Calculated properties

Compound	Space group	System	Method	Remark	Result
CdSnPAs	P1	neutral As-on-Cd antisite, 32-atom cell	r2SCAN meta-GGA	-	mean outward relaxation of the nearest neighbours around the defect -0.056 angstrom; maximum displacement of a host atom from its unrelaxed position 0.215 angstrom
RbSmSe2	R-3m, no. 166	-	DFT (PBEsol)	-	enthalpy of formation -1.59 eV/atom
BeZn4Se3Te2	Imm2, no. 44	(100) facet, t_film = 8.1 Å	DFT-LDA	-	electron affinity (EA) 3.97 eV
RbCdInCl6	P312	-	r2SCAN+SOC	-	electron effective mass 0.67 m₀
AcHO2	P21, no. 4	(100) facet, t_film = 4.2 Å	r2SCAN meta-GGA	-	ionization potential 4.73 eV
Au2CuAg5	I4/mmm, no. 139	-	r2SCAN meta-GGA	-	DOS within ~0.4 eV of EF 0.263 states/eV per atom; ΔE_mix vs. Pm-3m AuCu3 and Pm-3m AuAg3 42.35 meV per atom
Sn3As2S6	P-3, no. 147	(10-11) facet, t_film = 8.8 Å	HSE06 hybrid DFT	-	calculated minimum direct energy gap 1.950 eV
GaAl2P2Sb	Cm	(010) surface, 8.0 Å film	HSE12s+SOC	doubtful: it includes the strain energy of another functional's geometry	surface energy σ 0.75 J/m2
Sr2MnPt3Si4	C222, no. 21	Co_{Pt} center (4-fold site), substitution level 1/9	DFT (PBEsol)	doubtful	DOS within ~0.4 eV of EF 0.579 states/eV per atom; spin polarisation near the Fermi level -11.95 %; net μ_spin per cell 6.06 Bohr magnetons; maximum site-projected spin moment 2.282 Bohr magnetons
NiF3	R-3, no. 148	(11-20) facet, t_film = 4.8 Å	DFT (PBEsol)	-	average nearest-neighbour interatomic distance 1.774 angstrom; film thickness (nucleus to nucleus) 4.437 angstrom; shortest interatomic distance 1.716 angstrom
Mg2Al2S3Te2	P-3m1, no. 164	atomically thin sheet, layer count 1	HSE06+D3	-	electron affinity (EA) 2.55 eV
Pb2Se5	P1, no. 1	Pb_{i}^× center, 35-atom supercell, Pb-rich conditions	r2SCAN meta-GGA	-	E_f -0.35 eV
ZrNi2Si2	I4/mmm, no. 139	Ru_{Si} center, substitution level 1/10	r2SCAN meta-GGA	-	DOS within ~0.4 eV of EF 0.580 states/eV per atom
BeHg3S4	I-42m, no. 121	(100) facet, t_film = 8.4 Å	HSE06 hybrid DFT	-	average nearest-neighbour interatomic distance 2.229 angstrom; film thickness (nucleus to nucleus) 8.772 angstrom; shortest interatomic distance 2.037 angstrom
YbPt3	Pm-3m, no. 221	Co_{Pt} center, substitution level 1/24	DFT (PBEsol)	doubtful: the cells may be in different spin or electronic states, so their differences needn't come from the stated change	DOS within ~0.4 eV of EF 2.888 states/eV per atom; spin polarisation near the Fermi level -52.60 %; net μ_spin per cell 7.923 Bohr magnetons
Ca2PdCuAl4	Amm2	-	vdW-DF2	-	DOS within ~0.2 eV of EF 0.421 states/eV per atom
SnAs	I4mm, no. 107	(100) facet, t_film = 4.0 Å	WC	-	DOS within ~0.2 eV of EF 1.133 states/eV per atom
In2SiS2Se	P-1, no. 2	-	rVV10	-	direction-averaged hole mass mh (harmonic mean) 0.602 m₀; isotropic shear modulus μ (Hill approximation) 8.16 GPa; E_Hill 21.53 GPa; νH 0.320
MgVO3	Cmcm, no. 63	-	HISS	-	calculated widest band gap in the vicinity of the Fermi level 5.419 eV; calculated E_LUMO − E_HOMO 5.419 eV; maximum site-projected spin moment 0.782 Bohr magnetons
MnCl4	C2/c, no. 15	Va_{Mn}^× center, calculated in a cell of 30 atoms	HSE06 hybrid DFT	doubtful	calculated widest band gap in the vicinity of the Fermi level 0.739 eV
Mg2CdSe3	Cc	-	HSE06 hybrid DFT	-	lattice parameter along the a axis 7.358 angstrom; unit cell dimension b 12.74 angstrom; unit cell dimension c 7.365 angstrom; crystal density 4.060 g/cm^3; average nearest-neighbour interatomic distance 2.586 angstrom; angle β between the conventional lattice vectors a and c 109.5 °
HfNi7Mn8	Fd-3m, no. 227	large pair separation	r2SCAN+rVV10	-	DOS within ~0.4 eV of EF 0.472 states/eV per atom; spin polarisation near the Fermi level -26.58 %; net μ_spin per cell 68.13 Bohr magnetons; maximum site-projected spin moment 3.803 Bohr magnetons
Ga8N5P3	P3m1, no. 156	Se_{N} center (site 1 of 5), substitution level 1/15	r2SCAN meta-GGA	-	energy of substitution 0.68 eV
Hf4CuZn	P4/mcc, no. 124	Zn_{Hf}^× center, 24-atom cell, chemical potentials of the pure elements	HSE06 hybrid DFT	doubtful: it includes the strain energy of another functional's geometry	E_f 0.21 eV
BaCaBiBr	R-3m	(10-11) surface, 9.0 Å film	r2SCAN+rVV10	-	electron affinity (EA) 1.90 eV
TiCu8	I4/mmm	-	r2SCAN meta-GGA	-	enthalpy of formation 0.02 eV/atom
Al3PAsSb	C222, no. 21	N_{As} center, 8.33% N-doped	DFT-LDA	-	calculated widest band gap in the vicinity of the Fermi level 0.737 eV; calculated E_LUMO − E_HOMO 0.737 eV
Ba6Mg2In	Fmmm	(100) surface, 6.1 Å film	DFT (PBEsol)	-	surface energy σ 0.40 J/m2
Ti5Rh3	P63/mcm, no. 193	Va_{Rh}^× center, 32-atom supercell, Ti-rich conditions	PET-OMat-S (machine-learned potential)	-	E_f 1.24 eV
Ba4TeSI2	Cmmm, no. 65	-	r2SCAN meta-GGA	-	DOS within ~0.4 eV of EF 0.384 states/eV per atom
Nb2V2C3	C2/m	(001) surface, 10.0 Å film	DFT (PBEsol)	-	workfunction 3.85 eV
Zr4TiZn	Cmmm, no. 65	-	DFT (PBEsol)	-	lowest optical-branch frequency at the BZ center (negative for an imaginary mode) 95.90 1/cm